Task: estimate the HSE06 hybrid DFT result for Si on Al's site near the interface of amorphous Al2O3 on amorphous SiO2 (1.0 Å into the amorphous Al2O3 from interface 2, at a site bonded to 4 O) (remark: one site in one model; shallow levels aren't counted).
Answer: charge state stable throughout the band gap of amorphous Al$_{2}$O$_{3}$ 1 e